Computed values

According to LDA (VWN), Cl2IK in R-3m has a conduction-band effective mass of 0.84 mₑ.